Computed values

Q: What does PBEsol give for Mg2Pb (Fm-3m) (on the lattice of Mg2Sn)?
A: The longitudinal wave velocity of the polycrystalline aggregate is 3.856 km/s, the polycrystalline transverse sound velocity is 2.198 km/s and the θD^el is 247.2 K.
Experimentally, unstrained Mg2Pb (Fm-3m) has a Debye temperature of 274 K.